Simulation summary

compound, space group, system, method, remark, result
β-Si₃N₄, -, "Va_Si-Oᵢ associate, charge -3, Cs symmetry, atom: the defect's O, with 1 N as neighbours", DFT-r2SCAN, "the defect has a further local mode, which wasn't calculated", Einstein wavenumber ν̃_E in the stiffest direction with the remaining atoms held fixed 799 cm⁻¹; middle principal Einstein frequency of the atom with the rest of the lattice held fixed 288 cm⁻¹; Einstein wavenumber along the softest principal axis (all other atoms fixed) 183 cm⁻¹
m-HfO₂, -, "Oᵢ, charge -2, C1 symmetry, atom: the defect's O, with 3 Hf and 4 O as neighbours", HSE06 at r²SCAN's lattice, -, Einstein wavenumber ν̃_E in the stiffest direction with the remaining atoms held fixed 625 cm⁻¹
low quartz (SiO₂), -, "N_O, charge -1, C1 symmetry, atom: the defect's N, with 2 Si as neighbours", DFT-r2SCAN, -, Einstein wavenumber ν̃_E in the stiffest direction with the remaining atoms held fixed 1177 cm⁻¹; middle principal Einstein frequency of the atom with the rest of the lattice held fixed 529 cm⁻¹; Einstein wavenumber along the softest principal axis (all other atoms fixed) 315 cm⁻¹
4H-SiC, -, "B_C-F_C associate, 4H polytype, charge +2, Cs symmetry, atom: the defect's F, with 1 Si as neighbours", DFT-r2SCAN, -, Einstein wavenumber ν̃_E in the stiffest direction with the remaining atoms held fixed 310 cm⁻¹; middle principal Einstein frequency of the atom with the rest of the lattice held fixed 218 cm⁻¹; Einstein wavenumber along the softest principal axis (all other atoms fixed) 212 cm⁻¹
diamond cubic Si, #227, "Siᵢ, charge 0, Cs but nearly C2v symmetry, atom: the defect's Si, with 6 Si as neighbours", PBEsol at r²SCAN's lattice, the structure may be metastable in r2SCAN, "Einstein frequency along the stiffest axis (all other atoms fixed, 64-site supercell, single k-point) 360 cm⁻¹"
wurtzite GaN, P63mc, "Cl on N's site, charge +2, C3v symmetry, atom: the defect's Cl, with 4 Ga as neighbours", PBEsol at r²SCAN's lattice, -, "Einstein frequency along the stiffest axis (all other atoms fixed, 72-site supercell, single k-point) 270 cm⁻¹"